{"formula": "copper", "sg": "Fm-3m", "case": "W-F pair (W on Cu's site and F on Cu's site), 108-site supercell, 4.59 Å apart, on lattice sites 4.37 Å apart, sharing no host neighbours", "xc": "r2SCAN meta-GGA", "relaxation volume difference ΔΩ_rel (pair minus sum of isolated defects) [Å3]": -0.1, "max. displacement of a matrix atom [Å]": 0.06, "W Bader charge [e]": 0.56, "d_min(W-Cu) [Å]": 2.56, "off-center displacement of W [Å]": 0.01, "F Bader charge [e]": -0.75}